Calculated properties

With r2SCAN+rVV10, we obtain for the reaction O-H* + Hf(MeCp)2Me(OMe) → O-Hf(MeCp)2Me* + MeOH (Hf(MeCp)2Me(OMe) = methoxo(methyl)bis(methylcyclopentadienyl)hafnium) on a-SiO2 with an OH site density of 4.1 sites/nm² (1.45 nm² surface unit cell) (remark: one patch of a glass that a learned potential made; the reference surface relaxed to a lower form; the slab has a lower form) a H-O distance at the transition state (a bond that the reaction forms) of 1.01 Å, a Hf-O distance at the transition state (a bond that the reaction forms) of 2.81 Å, a O-H distance at the transition state (a bond that the reaction breaks) of 1.55 Å and a lower bound on the transition state's imaginary frequency of 39 cm-1.